mercurous tungstate (space group C2/c) | r2SCAN+rVV10 (remark: without LO-TO splitting) | highest-frequency Γ mode without LO–TO splitting: 908 cm-1
TlPbOF (space group Pmc21) | r2SCAN+rVV10 (remark: without LO-TO splitting) | highest-frequency Γ mode without LO–TO splitting: 498 cm-1
KAlTe2 (space group I4/mcm) | r2SCAN+rVV10 (remark: without LO-TO splitting) | highest-frequency Γ mode without LO–TO splitting: 345 cm-1
GaPO4 (space group I-4) | r2SCAN+rVV10 (remark: without LO-TO splitting) | highest-frequency Γ mode without LO–TO splitting: 1061 cm-1